Computed values

We ran DFT (r2SCAN) on tetragonal Hf$_5$Si$_4$(102) (P4$_1$2$_1$2) and found that its electron work function is 3.98 eV.

When orthorhombic scandium monocarbide(111) (Pnma) is calculated with DFT (r2SCAN), the electron work function is 2.99 eV.